First-principles data

Calculations on Ta3SbO10 (Pm) with MACE-MPA-0 (machine-learned potential) (remark: doubtful; without LO-TO splitting) yield a top optical phonon of 901 cm-1.
Calculations on LiVF4 (I41md) with PBEsol yield a volume of 11 Å³/atom.
With SevenNet-l3i5 (machine-learned potential), we obtain for BiAgO2 (R-3m) a shear modulus (Hill average) of 17.34 GPa, a Young's modulus (Hill average) of 48.92 GPa, an elastic constant C11 of 117.5 GPa, an elastic constant C12 of 63.12 GPa, an elastic constant C13 of 77.25 GPa and an elastic constant C33 of 168.3 GPa.
With r²SCAN, we obtain for Sc2InGaN4 (Pmmm) (remark: doubtful: it includes the strain energy of another functional's geometry) an energy relative to the Pmm2 order of 6.158 meV/atom.